{"formula": "reaction MoCpN* → Mo(Cp)* + N* on Mo(111)", "xc": "r2SCAN+rVV10//rev-vdW-DF2", "remark": "this method puts whole depositions too far uphill", "reaction energy at infinite separation of the adsorbed species [eV]": -0.40}
{"formula": "Ru(0001), with a quarter layer of O in hcp hollows (2×2)", "case": "reaction MoOCl4 → MoOCl3* + Cl*, 1.01 nm² cell", "xc": "rev-vdW-DF2//r2SCAN+rVV10", "remark": "not checked against measurements", "energy of the adsorbed products relative to the separated reactants, with surface annealing [eV]": -3.66}
{"formula": "reaction Rh(EtCp)* + O* → Rh* + cyclo[C(CH2CH3)(O)CHCHCHCH]* on Rh(111)", "xc": "r2SCAN+rVV10//rev-vdW-DF2", "remark": "this method puts whole depositions too far uphill; the slab's lower magnetic state isn't used", "reaction energy at infinite separation of the adsorbed species [eV]": 1.28}
{"formula": "the reaction cyclo[CCHCH(O)CHCHCH]* → cyclo[CCCH(O)CHCHCH]* + H* on Ir(211)", "xc": "optB88-vdW//rev-vdW-DF2", "remark": "not checked against measurements", "reaction energy at infinite separation of the adsorbed species [eV]": -0.24}
{"formula": "amorphous SiO2 with 4.1 OH per nm²", "case": "reaction MoF6 → MoF5* + F* at a full inhibitor layer of (dimethylamino)trimethylsilane (bound by SiMe3(NMe2) + H* → SiC3H9* + C2H7N; 2.8 per nm²), less one molecule per cell,, 1.45 nm² cell", "xc": "HSE06-D3(BJ)//r2SCAN+rVV10", "remark": "not checked against measurements; one patch of a glass that a learned potential made; the slab has a lower form", "reaction energy from the separated reactants to the adsorbed products [eV]": -0.66}
{"formula": "clean TiN(100)", "case": "reaction CH3S* → CH3* + S* at a full inhibitor layer of methanethiol (bound by MeSH → CH3S* + ½ H2; 6.2 per nm²), 1.78 nm² cell", "xc": "optB88-vdW//r2SCAN+rVV10", "remark": "r2SCAN+rVV10 missed its lab check on layers' densities and losses; the products may lie far above their lowest places", "ΔE_rxn to the adsorbed products [eV]": 1.03}
{"formula": "the reaction Al(CH3)3Cl* + Ti(CH3)Cl2* → Ti(CH3)2Cl2* + Al(CH3)2Cl* on Al-terminated Al3Ti(110)", "xc": "RPBE//rev-vdW-DF2", "remark": "this method puts whole depositions too far uphill; an adsorbate has partly split", "reaction energy at infinite separation of the adsorbed species [eV]": -0.21}
{"formula": "amorphous HfO2 with 6.7 OH/nm²", "case": "reaction O-H* + Hf(MeCp)2Me2 → O-Hf(MeCp)Me2* + MeCpH (Hf(MeCp)2Me2 = dimethylbis(methylcyclopentadienyl)hafnium) at a full inhibitor layer of bis(dimethylamino)dimethylsilane (bound by SiMe2(NMe2)2 + H* → SiC4H12N* + C2H7N; 1.7 per nm²), 1.19 nm² cell", "xc": "optB88-vdW//r2SCAN+rVV10", "remark": "not checked against measurements; a surface atom is drawn up, over an unknown barrier; one patch of a glass that a learned potential made", "reaction energy from the separated reactants to the adsorbed products [eV]": 1.42, "energy of the separated products relative to the separated reactants [eV]": 0.86}
{"formula": "reaction Si(CH3)3(N(CH3)2)* → Si(CH3)2(N(CH3)2)* + CH3* on W(110)", "xc": "rev-vdW-DF2", "remark": "not checked against measurements", "reaction energy at infinite separation of the adsorbed species [eV]": -1.56}